First-principles data

orthorhombic LaAsTe(001) on top of mullite-type Bi2Al4O9(001) / r2SCAN+rVV10 / interface separation energy: 1.16 J m⁻² / shortest distance across the interface: 2.26 Å / interface dipole Δ: 0.34 eV
hexagonal WN(0001) on top of orthorhombic Ag2O3(010) / r2SCAN+rVV10 (remark: this method failed a lab check: work of separation) / interface separation energy: 9.02 J m⁻²
tetragonal Pd4S(001) on top of cubic Nb3Pt(100) / r2SCAN+rVV10 / interface separation energy: 4.92 J m⁻² / shortest distance across the interface: 2.57 Å / work function difference (Pd4S minus Nb3Pt): 0.33 eV
P-3c1 Mg4Ta2O9(0001) on P63/mmc WSe2(0001) / r2SCAN+rVV10 / interface separation energy: 0.43 J m⁻² / shortest distance across the interface: 2.82 Å / interface dipole Δ: 0.00 eV
Au(111)/valentinite-structured Sb2O3(100) interface / r2SCAN+rVV10 (remark: this method failed a lab check: a work of adhesion's change between two substrates) / work of interfacial separation per unit area: 0.50 J m⁻² / interfacial work of adhesion (bounded above by 2γ of the metal): 0.50 J m⁻² / contact angle θ: 127 °
Pmn21 Cu2HgSiS4(010) on Fm-3m Cs2ZrCl6(111) / r2SCAN+rVV10 / interface separation energy: 0.25 J m⁻² / shortest distance across the interface: 3.48 Å / interface dipole Δ: 0.32 eV
rhombohedral AlF3(10-14) on top of cubic ZnSe(110) / r2SCAN+rVV10 / interface separation energy: 0.53 J m⁻² / shortest distance across the interface: 2.08 Å / interface dipole Δ: 1.84 eV
α-CaF2(111) on top of trigonal CaSb2O6(11-20) / r2SCAN+rVV10 / interface separation energy: 1.27 J m⁻² / shortest distance across the interface: 2.00 Å / interface dipole Δ: -1.52 eV
rhombohedral AlF3(01-12) on top of tetragonal SnO2(100) / r2SCAN+rVV10 / interface separation energy: 1.35 J m⁻² / shortest distance across the interface: 1.95 Å / interface dipole Δ: 2.04 eV
Immm Nb3B4(001) on P4/mbm Hf3Si2(100) / r2SCAN+rVV10 / interface separation energy: 4.29 J m⁻² / shortest distance across the interface: 2.58 Å / work function difference (Nb3B4 minus Hf3Si2): 0.74 eV
I4/mmm SnF4(001) on Fdd2 PtF4(100) / r2SCAN+rVV10 / interface separation energy: 0.44 J m⁻² / shortest distance across the interface: 1.98 Å / interface dipole Δ: -0.69 eV
tetragonal Ta2Ni(101) on top of zinc-blende BN(110) / r2SCAN+rVV10 (remark: this method failed a lab check: work of separation) / interface separation energy: 2.68 J m⁻²
orthorhombic MgTi2O5(001) on top of brownmillerite Ca2Al2O5(010) / r2SCAN+rVV10 / interface separation energy: 2.18 J m⁻² / shortest distance across the interface: 1.79 Å / interface dipole Δ: -0.01 eV
monoclinic TaAs2(20-1) on top of hexagonal La(0001) / r2SCAN+rVV10 / interface separation energy: 2.77 J m⁻² / shortest distance across the interface: 2.86 Å / work function difference (TaAs2 minus La): 1.91 eV
orthorhombic YSi(010) on top of orthorhombic Ag3Sn(021) / r2SCAN+rVV10 / interface separation energy: 1.80 J m⁻² / shortest distance across the interface: 2.57 Å / work function difference (YSi minus Ag3Sn): -1.95 eV
cubic TiW(100) [bcc (100)] on top of FeSi-type PdGa(100) / r2SCAN+rVV10 / interface separation energy: 3.35 J m⁻² / shortest distance across the interface: 2.55 Å / work function difference (TiW minus PdGa): -0.53 eV
orthorhombic PtSi(101) on top of hexagonal Hf(0001) / r2SCAN+rVV10 / interface separation energy: 4.26 J m⁻² / shortest distance across the interface: 2.59 Å / work function difference (PtSi minus Hf): 0.44 eV
P63/mmc Zn(0001) on P63/mmc Na3Sb(0001) / r2SCAN+rVV10 (remark: this method failed a lab check: work of separation) / interface separation energy: 0.64 J m⁻²
P4/mmm NbIr(101) on R-3 CaMgC2O6(10-11) / r2SCAN+rVV10 (remark: this method failed a lab check: work of separation) / interface separation energy: 0.83 J m⁻²
tetragonal WB(001) on top of ferroelectric orthorhombic HfO2(100) / r2SCAN+rVV10 (remark: this method failed a lab check: work of separation) / interface separation energy: 2.22 J m⁻²
P-3m1 PtTe2(0001) on Cmcm Nb2B3(111) / r2SCAN+rVV10 / interface separation energy: 1.23 J m⁻² / shortest distance across the interface: 2.30 Å / work function difference (PtTe2 minus Nb2B3): 0.13 eV
Ir(111)/C(110) (diamond type) interface / r2SCAN+rVV10 (remark: this method failed its lab check) / work of interfacial separation per unit area: 4.79 J m⁻² / interfacial work of adhesion (bounded above by 2γ of the metal): 4.79 J m⁻² / contact angle θ: 50 °
Imma MgB7(011) on R3m GeTe(11-20) / r2SCAN+rVV10 / interface separation energy: 1.37 J m⁻² / shortest distance across the interface: 2.13 Å / interface dipole Δ: 0.26 eV
cubic ZrO2(111) on top of cubic PbSe(100) / r2SCAN+rVV10 / interface separation energy: 0.47 J m⁻² / shortest distance across the interface: 2.60 Å / interface dipole Δ: 0.31 eV
Cu(001)/scheelite-structured CaWO4(112) interface / r2SCAN+rVV10 (remark: this method failed a lab check: a work of adhesion's change between two substrates) / work of interfacial separation per unit area: 0.76 J m⁻² / interfacial work of adhesion (bounded above by 2γ of the metal): 0.76 J m⁻² / contact angle θ: 129 °
tetragonal Mo2B(101) on top of rhombohedral MoS2(0001) / r2SCAN+rVV10 (remark: this method failed a lab check: work of separation) / interface separation energy: 1.53 J m⁻²
NiAl(110)/Si-terminated A15-structured V3Si(111) interface / r2SCAN+rVV10 / work of interfacial separation per unit area: 3.21 J m⁻² / interfacial work of adhesion (bounded above by 2γ of the metal): 3.21 J m⁻² / contact angle θ: 53 ° / film–substrate separation: 1.53 Å
P63/mcm Ti5Si3(10-10) on P2/c ZnWO4(110) / r2SCAN+rVV10 (remark: this method failed a lab check: work of separation) / interface separation energy: 3.27 J m⁻²
rhombohedral CdCN2(01-12) on top of trigonal Ge2Sb2Te5(0001) / r2SCAN+rVV10 / interface separation energy: 0.41 J m⁻² / shortest distance across the interface: 3.12 Å / interface dipole Δ: 0.20 eV
P4/mmm BaNb7O9(001) on P42/mnm IrO2(110) / r2SCAN+rVV10 / interface separation energy: 2.52 J m⁻² / shortest distance across the interface: 1.90 Å / work function difference (BaNb7O9 minus IrO2): -3.23 eV
tetragonal TiAlN2(001) [rock salt (100)] on top of tetragonal HgCdTe2(001) [zincblende (100)] / r2SCAN+rVV10 (remark: this method failed a lab check: work of separation) / interface separation energy: 1.10 J m⁻²
chalcopyrite AgGaTe2(110) on top of chalcopyrite CuInTe2(110) / r2SCAN+rVV10 / interface separation work (W_sep): 0.85 J m⁻² / minimum film–substrate interatomic distance: 2.58 Å / interface dipole Δ: 0.08 eV